Simulation summary

RuZn6 (space group Fm-3m), interstitial H by r2SCAN → total magnetic moment of the cell with one extra H atom relative to the pristine cell 0.00 μ_B
Mo4N3 (space group Imm2), interstitial H by r2SCAN → total magnetic moment of the cell with one extra H atom relative to the pristine cell 0.00 μ_B